[PBEsol ΔSCF on r2SCAN+rVV10 geometries] bare wurtzite ZnO(10-10), surface Zn atom (bonded to H and 3 O; 0.9 Å below the adsorbate-free surface's top heavy atom) beside the adsorbed product of the step SiH3* → SiH2* + H* (earlier: SiH3(NiPr2) dissociates at its bond to NiPr2), coverage 0.75 per nm² (remark: its lab check passed, but had no case like this; its calibration, in a metal, may not carry over; the product may have lower forms): Zn 2p3/2 BE (vs. E_vac of the adsorbate-free surface, one-point calibration to experiment) = 1026.57 eV
[PBEsol ΔSCF on r2SCAN+rVV10 geometries] cubic (zinc-blende) ZnS(110) with a 1:1 H2S:top-layer Zn ratio, one third of the H2S split to SH + H, Zn atom (in C2H5Zn; bonded to C, and to 3 S of the surface) of the adsorbed product of the step S-H* + ZnEt2 → S-ZnEt* + C2H6, coverage 0.82 per nm² (remark: its lab check passed, but had no case like this; the surface is metastable, as it has a lower form; its calibration, in a metal, may not carry over; the product may have lower forms): Zn 2p3/2 BE (vs. E_vac of the adsorbate-free surface, one-point calibration to experiment) = 1025.86 eV
[HSE06 ΔSCF on r2SCAN+rVV10 geometries] amorphous InGaZnO4 surface with OH at an areal density of 6.9 nm⁻², surface Zn atom (bonded to 4 O; 2.6 Å below the adsorbate-free surface's top heavy atom) beside the adsorbed product of the step O-H* + O-AlEt2* → (O)2AlEt* + C2H6 (earlier: AlEt3 monomer binds at O-H and loses Et as C2H6), coverage 0.86 per nm² (remark: its lab check passed, but had no case like this; one small patch, and a learned potential made the glass; the surface is metastable, as it has a lower form; its calibration, in a metal, may not carry over; the product may have lower forms): Zn 2p3/2 BE (vs. E_vac of the adsorbate-free surface, one-point calibration to experiment) = 1026.08 eV